a Si dangling bond (backed by two Ge and one O) near the interface of HfO2/SiO2 on Si0.75Ge0.25(001) strained to Si, 0.4 Å into the Si0.75Ge0.25 from interface 4, the lower (001) face of Si0.75Ge0.25 against SiO2, total charge 0, reaction: Si• + HCl → Si-Cl + H
functional: RPBE
remark: one path at one site in one model; not checked against measurements
reaction energy from separated reactants to separated products: 0.60 eV

Si dangling bond with two Si and one O back-bonds near the SiO2/Si(001) interface (model 3), 0.7 Å into the Si from interface 2, total charge 0, reaction: Si• + H2 → Si-H + H
functional: r²SCAN+rVV10
remark: one path at one site in one model; the same calculation in HSE06 missed its lab check
reaction energy from separated reactants to separated products: 1.27 eV